Simulation summary

Cu₂ZnO₄ (space group R3m), Au(Zn) (6-fold site), 1 of 4 replaced
functional: SevenNet-0 (machine-learned potential)
substitutional energy: 2.8 eV

Sr₂CaSe₃ (space group Cmcm)
functional: MACE-MPA-0 (machine-learned potential)
ΔHf: -1.9 eV per atom

SiGe (space group Cm)
functional: r²SCAN
unit-cell parameter a: 13.01 Å
b: 3.926 Å
unit cell dimension c: 5.544 Å
crystallographic density Dx: 3.917 g/cc
mean nearest-neighbour distance: 2.379 Å
lattice parameter β (conventional cell): 115.2 deg

CaIrGaSn (space group Cmc2₁), (110) facet, 11.8 Å slab
functional: r²SCAN
mean nearest-neighbour distance: 2.665 Å
slab thickness d between the centres of the outermost atoms: 10.90 Å
shortest interatomic contact: 2.466 Å